Computed values

orthorhombic AlAs2B4Sb3 (#44), +1.5% [001] uniaxial strain; r2SCAN meta-GGA; average volume per atom 18.2 Å³ per atom
Si2CN4 (Aea2); GGA-PBEsol; average volume per atom 13.4 Å³ per atom
tetragonal LuOs2Si2 (#139); MACE-MPA-0 (machine-learned potential); average volume per atom 16.6 Å³ per atom
monoclinic In6SSe3 (#6); GGA-PBEsol; average volume per atom 25.4 Å³ per atom
ScSb3Se4S2 (Pm); MACE-MPA-0+D3(BJ) (machine-learned potential); average volume per atom 24.9 Å³ per atom
hexagonal Sc2SeTe (#187), +3% [0001] uniaxial strain; DFT-LDA; average volume per atom 21.5 Å³ per atom
orthorhombic Al2HfIn2V2 (#44); PET-OMat-S (machine-learned potential); average volume per atom 17.8 Å³ per atom
trigonal PtSe6SnTi (#149); vdW-DF2; average volume per atom 27.2 Å³ per atom
Zr2NbNi2 (Immm); optPBE-vdW; average volume per atom 17.5 Å³ per atom
tetragonal Co2Pb2Sr (#139); HSE06 hybrid DFT; average volume per atom 22.2 Å³ per atom
InGa2N2As (P3m1); r2SCAN meta-GGA; average volume per atom 16.3 Å³ per atom
orthorhombic AlAs3In3P (#25), P = 1 GPa; DFT-LDA; average volume per atom 24.9 Å³ per atom
CN (Pnnm), -3% biaxial strain in the (010) plane; HISS; average volume per atom 5.7 Å³ per atom
hexagonal PtSc3Si2Zn3 (#189); r2SCAN+SOC; average volume per atom 16.8 Å³ per atom
orthorhombic PbTi3 (#63); r2SCAN+SOC; average volume per atom 18.3 Å³ per atom
trigonal AgScSe2 (#156); HSE06 hybrid DFT; average volume per atom 24.0 Å³ per atom